Computed values

r²SCAN run on rhombohedral Au3Ga3Li (R-3) finished: bulk modulus = 80 GPa
r²SCAN run on Ta5Mo4Mn (C2/m) finished: bulk modulus = 198 GPa